First-principles data

Crystal & Symmetry & System & Functional & Remark & Heat of formation [eV per atom] & experiment \\
\hline
WCu$_{2}$Al & P4/mmm & - & PET-OMat-S (machine-learned potential) & - & 0.1 & - \\
TaVCo$_{6}$ & Pmm2 & - & MACE-MPA-0 (machine-learned potential) & - & -0.1 & - \\
Li$_{8}$Ba$_{2}$Bi$_{3}$Sb & Pm & - & PBEsol & - & -0.7 & - \\
Sc$_{3}$FeO$_{6}$ & Cmc2$_{1}$ & FM & r²SCAN & - & -3.3 & - \\
KFeSe$_{3}$ & R$\bar{3}$m & - & PBEsol & - & -0.5 & - \\
MnCo$_{2}$PtNi$_{4}$ & P4/mmm & - & r²SCAN & - & -0.1 & - \\
Ni$_{2}$CuIn$_{2}$ & P3m1 & - & PET-OMat-S (machine-learned potential) & - & -0.1 & - \\
K2NaGeOF5 & I4mm & - & PBEsol & - & -2.6 & - \\
ScHf$_{2}$As & Cmcm & - & HSE06 & - & -0.7 & - \\
Sn2Pb3Si3 & Amm2 & - & SCAN+rVV10 & - & 0.3 & - \\
Lu$_{2}$C$_{2}$N$_{4}$O & C2/c & - & r²SCAN & - & -1.5 & - \\
Bi$_{3}$S$_{3}$Te$_{2}$ & I4/mmm & - & r2SCAN+D3(BJ) & - & -0.1 & - \\
VIrCoGe & P4mm & - & RPA@PBEsol & doubtful: it includes the strain energy of another functional's geometry & -0.1 & - \\
MgHgCdTe$_{3}$ & P3m1 & - & PET-OMAD-S (machine-learned potential) & - & -0.4 & - \\
CdMnSSe & Pmm2 & - & TM & doubtful: it includes the strain energy of another functional's geometry & -0.5 & - \\
TaCo$_{4}$Au & F$\bar{4}$3m & - & vdW-DF-C09 & doubtful: it includes the strain energy of another functional's geometry & -0.1 & - \\
TlGaSeTe & P$\bar{6}$m2 & - & TPSS & doubtful: it includes the strain energy of another functional's geometry & -0.2 & - \\
ordered LuTe$_{0.5}$S$_{0.5}$ & R$\bar{3}$m & - & HSE06 & - & -1.7 & - \\
CsGeBi & P6$_{3}$mc & - & SCAN & - & -0.2 & - \\
Mg4RhCd2Ag & R-3m & - & SCAN+rVV10 & doubtful: it includes the strain energy of another functional's geometry & -0.3 & - \\
WMg$_{6}$ & Fm$\bar{3}$m & - & AM05 & doubtful: it includes the strain energy of another functional's geometry & 0.4 & - \\
RuGeO4 & Cmmm & - & r²SCAN & - & -1.4 & - \\
Co$_{2}$PtNi$_{9}$ & P4/mmm & - & MACE-MPA-0 (machine-learned potential) & - & 0.0 & - \\
C15 PuPt$_{2}$ & - & - & rMS-RPBEl & - & -1.0 & formation enthalpy -190 kJ/mol (298 K, Knudsen effusion mass spectrometry) \\
TaW$_{2}$Mo$_{5}$ & P4$_{2}$/mmc & - & r²SCAN & - & -0.1 & - \\
Nb$_{3}$Mo$_{3}$PbGe & R3 & - & HSE06 & - & -0.1 & - \\
W$_{5}$VN$_{6}$ & P3m1 & - & PBEsol & - & -0.3 & - \\
InAl3Sb3As & P3m1 & - & r²SCAN & - & -0.3 & - \\
Pd$_{5}$AuSn$_{4}$ & Immm & - & MACE-MPA-0 (machine-learned potential) & - & -0.4 & - \\
CaSnO3 & P4/mbm & - & MACE-MPA-0 (machine-learned potential) & - & -2.3 & - \\
C$_{10}$H$_{18}$Br$_{2}$N$_{4}$S$_{2}$Sn & P$\bar{1}$ & - & LDA & doubtful: it includes the strain energy of another functional's geometry & -0.3 & - \\
BeCd$_{6}$Se$_{5}$Te$_{2}$ & R3m & - & r²SCAN & - & -0.7 & - \\